Calculated properties

MgZnO2(102) surface (I-42d, #122), terminated by MgZnO2 over MgZnO2 by r²SCAN => surface formation energy 1.35 J/m²
Heusler ScCu2In (Fm-3m), (110) surface, ending in ScCu2In over ScCu2In by r²SCAN => surface formation energy 1.45 J/m²
C6H12N2O6P2Zn2(001) surface (P21/c, #14), terminated by Zn over O by r²SCAN+rVV10 => surface formation energy 0.74 J/m²
Ti2TlC(10-10) surface (P63/mmc, #194), terminated by Tl (out of Ti2Tl) over 2 Ti (out of Ti2Tl) and 2 C by r²SCAN => surface formation energy 1.80 J/m²